Computed values

HSE06 run on Cd2Hg2SSe3 [P3m1], (11-20) surface, 8.6 Å film finished: ionization energy = 6.3 eV
r²SCAN run on MgCrF6 (11-20) [P312], thickness t = 7.2 Å finished: ionization energy = 8.6 eV
HSE12s run on BeTlSbCl6 [P3], isolated sheet, N = 2 layers (remark: doubtful) finished: ionization energy = 5.1 eV
vdW-DF-cx run on Cd2Zn3S2Te3 (11-20) [R3m], thickness t = 6.3 Å finished: ionization energy = 5.5 eV
GAM run on Ca4BiTe2Br [I4/mmm], (100) surface, 6.3 Å film finished: ionization energy = 4.2 eV
GGA-PBEsol run on K2AgAuS2 [C2/m], (010) surface, 6.3 Å film finished: ionization energy = 4.8 eV
vdW-DF3-opt1 run on Cd2OS [I-42d], (110) surface, 5.8 Å film finished: ionization energy = 5.9 eV
SCAN+rVV10 run on MnS2 [P-3m1], sheet, 2 layers finished: ionization energy = 6.0 eV
rev-vdW-DF2 run on NaTaOCl4 [C2/m], isolated sheet, N = 2 layers (remark: doubtful: the cells may differ in a second way, such as a distortion that only some of them made, so their differences needn't come from the stated change) finished: ionization energy = 8.1 eV
HSE06 run on Ga3As2Sb (10-10) [P31m], thickness t = 6.2 Å finished: ionization energy = 5.6 eV
HISS run on Li3Tl2Br5 (010) [C2/m], thickness t = 4.2 Å finished: ionization energy = 7.5 eV
GGA-PBEsol run on Na2PdH6 (111) [Fm-3m], thickness t = 8.3 Å finished: ionization energy = 5.6 eV
HSE06 run on Sr2MnO3F (100) [P4/nmm], thickness t = 3.8 Å (remark: not the ground state) finished: ionization energy = 4.9 eV
HSE06 run on CaCl2, (101) film, about 14 Å thick, with I for the outermost Cl finished: ionization energy = 7.1 eV
HSE06 run on HgZnS2 (010) [Pna21], thickness t = 11.9 Å finished: ionization energy = 6.5 eV
HSE06 run on gamma-manganese dioxide (001) [C2/m], thickness t = 19.6 Å (remark: not the ground state) finished: ionization energy = 8.5 eV
r2SCAN+D3(BJ)-ATM run on SrAg2Te2 (001) [C2/c], thickness t = 10.1 Å finished: ionization energy = 4.9 eV
HSE06 run on Ag2SnTiS4 (010) [Pmn21], thickness t = 13.1 Å finished: ionization energy = 6.0 eV
r²SCAN run on stishovite (silica), (100) face, thickness t = 8.4 Å finished: ionization energy = 9.1 eV; vs observed: SiO2 (amorphous): ionisation energy 9.4 eV
GGA-PBEsol run on RbSr2BiO5 (100) [Immm], thickness t = 4.2 Å finished: ionization energy = 4.3 eV
HSE06 run on Tl2TeCl2Br4 (110) [C2/m], thickness t = 11.9 Å finished: ionization energy = 7.0 eV
rSCAN run on Sr3SSe2 (010) [Immm], thickness t = 12.3 Å finished: ionization energy = 4.8 eV
r2SCAN+rVV10 run on Al2GeSe (110) [I-42d], thickness t = 10.1 Å finished: ionization energy = 5.2 eV
GGA-PBEsol run on Rb2Au2SeTe (010) [Amm2], thickness t = 7.0 Å (remark: doubtful: the cells may differ in a second way, such as a distortion that only some of them made, so their differences needn't come from the stated change) finished: ionization energy = 4.6 eV
HLE16 run on cobalt phosphoselenide (CoPSe) [Pbca], (001) face, thickness t = 11.1 Å finished: ionization energy = 6.2 eV
SCAN+rVV10 run on ScAlN2 (101) [P4/nmm], thickness t = 11.5 Å finished: ionization energy = 3.2 eV
r2SCAN+rVV10 run on HgGaTeI, sheet (remark: doubtful) finished: ionization energy = 5.7 eV
GGA-PBEsol run on CaTiF6, (001) film, about 8 Å thick, with Br for the outermost F finished: ionization energy = 7.6 eV
N12-SX run on PtSiS, (100) surface slab, ~9 Å thick, outermost S replaced by Se finished: ionization energy = 5.0 eV
r²SCAN run on BaScCuTe3 [P21/m], (010) surface, 8.5 Å film finished: ionization energy = 4.8 eV
HSE06 run on InSbS4 [P2/m], isolated sheet, layer count 1 finished: ionization energy = 7.0 eV
optB88-vdW run on KN3 [R-3m], (11-20) surface, 4.1 Å film finished: ionization energy = 5.1 eV